Simulation summary

an isolated pair of neutral B and Hf atoms, lowest electronic state found, head-on collision, by centre-of-mass energy by scalar-relativistic LDA (remark: not checked against measurements) → minimum internuclear distance at a collision energy of 1000 eV 0.4112 Å, minimum internuclear distance at a collision energy of 3000 eV 0.2684 Å
isolated neutral F–Au diatomic system, lowest electronic state found, head-on collision, by centre-of-mass energy by scalar-relativistic LDA (remark: not checked against measurements) → minimum internuclear distance at a collision energy of 1 eV 1.459 Å, minimum internuclear distance at a collision energy of 3 eV 1.412 Å, minimum internuclear distance at a collision energy of 10 eV 1.303 Å, minimum internuclear distance at a collision energy of 30 eV 1.147 Å, minimum internuclear distance at a collision energy of 100 eV 0.930 Å, minimum internuclear distance at a collision energy of 300 eV 0.718 Å
isolated neutral As–Sb diatomic system, lowest electronic state found, head-on collision, by centre-of-mass energy by scalar-relativistic CCSD(T) (remark: not checked against measurements) → minimum internuclear distance at a collision energy of 1 eV 1.851 Å, minimum internuclear distance at a collision energy of 3 eV 1.781 Å, minimum internuclear distance at a collision energy of 10 eV 1.630 Å, minimum internuclear distance at a collision energy of 30 eV 1.418 Å, minimum internuclear distance at a collision energy of 100 eV 1.142 Å, minimum internuclear distance at a collision energy of 300 eV 0.905 Å
isolated neutral Ti–Lu diatomic system, lowest electronic state found, head-on collision, by centre-of-mass energy by scalar-relativistic MP2 (remark: not checked against measurements; far from CCSD(T), as second order isn't enough) → minimum internuclear distance at a collision energy of 3 eV 1.711 Å, minimum internuclear distance at a collision energy of 10 eV 1.510 Å, minimum internuclear distance at a collision energy of 30 eV 1.296 Å